{"compound": "otherwise clean Si(001)-2×1 in which one P atom sits in the nearest like top site that has no bond to the site", "system": "reaction SiH2Cl* → SiH2* + Cl* (decomposition of an adsorbed fragment; the group's Cl moves to a surface Si atom that is three or more bonds from its site, and its Si atom bonds to a surface Si atom that is two bonds from its site) at the two atoms of one dimer (Si-SiH2Cl and Si-Cl), lateral cell area of 2.36 nm²", "method": "transition-state theory on RPBE//r2SCAN+rVV10", "remark": "r2SCAN+rVV10 missed its lab check on barriers; a state with two lone dangling bonds may have a lower, spin-polarized form; may be too high, as neighbouring dimers tilt alike at a saddle; the reference surface relaxed to a lower form", "log10 of the rate constant in s⁻¹ at 400 °C": 5.6, "log10 of the rate constant in s⁻¹ at 600 °C": 7.1, "log10 of the rate constant in s⁻¹ at 800 °C": 7.9, "log10 of the rate constant in s⁻¹ at 1000 °C": 8.6}
{"compound": "amorphous In-Ga-Zn oxide (In:Ga:Zn = 1:4:1)", "system": "O atom (bonded to 3 Ga; to 3 Ga and 1 Zn without the defect; 2.11 Å from the defect) at interstitial H (charge -1; as a hydroxyl; nearest metals Zn at 2.3 Å, Ga at 2.3 Å, In at 2.5 Å, Ga at 2.8 Å and Ga at 3.0 Å)", "method": "DFT (r2SCAN)", "remark": "such values missed their lab check; a learned potential made the glass; metals trap two of the electrons, and in HSE06 such forms are almost never as stable as charge +1", "¹⁷O QCC (C_Q) [MHz]": 4.59, "EFG tensor asymmetry": 0.38}
{"compound": "4H-silicon carbide", "system": "Cl-Sc pair (Cl(C)–Sc(Si)), 4H polytype, charge +1, spin 1/2, on the quasi-cubic site of C and the quasi-cubic site of Si, about Cs symmetry, nucleus: Cl with 3 Si at 2.24 to 2.53 Å and 1 Sc at 2.49 Å, part of the defect, 2.53 Å from the atom with the most spin", "method": "PBEsol on HSE06 geometries", "remark": "the isotropic part lacks core polarization; in a test radical the isotropic part was over 25% off the all-electron value", "isotropic hyperfine parameter A_iso of chlorine-35 [MHz]": 95.5, "anisotropic ³⁵Cl hyperfine parameter b (A∥ = a + 2b) [MHz]": 1.43}
{"compound": "amorphous As2Se3", "system": "reaction Se-Se + H2 → Se-H + H-Se of one molecule with one Se-Se bond, at one 2.37 Å bond picked for a low transition state, with the attacked Se bonded to 1 Se and 1 As, and the leaving Se to 1 Se and 1 As at an angle of 86° to the bond", "method": "rev-vdW-DF2 on r2SCAN+rVV10 geometries", "remark": "the same calculation in r2SCAN+rVV10 missed its lab check on reaction energies; a learned potential made the glass", "reaction energy ΔE referenced to the isolated molecule and the bare glass, negative if favorable [eV]": 0.16}